Computed values

Formula & Symmetry & Case & Theory & Separation between the conduction band edge and the lowest unoccupied d level in G₀W₀ starting from HSE06 [eV] \\
\hline
iron(II) oxide & P21/m, #11 & start: HSE06 & spin-polarised G₀W₀@HSE06 & 2.23 \\
BaCrF6 & C2/m & - & spin-polarised G₀W₀@HSE06 & 0.00 \\
NiCdO2 & R-3m, #166 & start: HSE06 & spin-polarised G₀W₀@HSE06 & 2.28 \\
MnLiRbO2 & P-4m2, #115 & start: HSE06 & spin-polarised G₀W₀@HSE06 & 3.38 \\
Mn2OF3 & Imma, #74 & - & spin-polarised G₀W₀@HSE06 & 0.00 \\
cubic rubidium nickel fluoride & - & start: HSE06 & spin-polarised G₀W₀@HSE06 & 0.00 \\